First-principles data

[HSEsol] Ba2RuInO6 in Fm-3m (remark: not the ground state; without LO-TO splitting): highest zone-center phonon = 811 cm-1
[MS1] CGaHfTa in P-3m1, No. 164: density of states within about 0.2 eV of the Fermi level = 0.278 states/eV per atom
[DFT (r2SCAN)] GeHfO4 in I41/a, No. 88, uniaxial strain ε = +1.2% along [100]: static dielectric constant = 16.3
[OFR2] Ba3MgO in Pm-3m, No. 221: volume = 33.7 Å³/atom
[DFT (r2SCAN)] AuBa2Cu in R3m, No. 160, uniaxial strain ε = -2.4% along [1-100]: volume = 38.0 Å³/atom
[G0W0+BSE] N3Na in C2/m, No. 12: binding energy of the lowest direct exciton = 3.765 eV, energy of the lowest bright exciton = 7.479 eV, refractive index at 589 nm with excitons = 1.590 [experiment: N3Na (R-3m): refractive index 1.52 (along c)]
[hybrid DFT (HSE06)] Mg3O4Zn in C2/m, No. 12, under an applied pressure of 3 GPa: theoretical band gap = 5.27 eV
[HSEsol] Bi2Rh in C2/m, No. 12 (remark: doubtful): density of states within about 0.4 eV of the Fermi level = 0.456 states/eV per atom